First-principles data

## C-substituted anatase TiO2 (1 C on Ti sites per 16 formula units), stress-free, space group P1, the ideal anatase cell's axes a ≤ b
DFT (PBEsol) results
remark: the same calculation in PBEsol on the r2SCAN+rVV10 structure missed its lab check
high-frequency dielectric constant along a: 6.49
high-frequency relative permittivity ε∞ in the b direction: 6.17
optical permittivity ε∞ along c: 5.88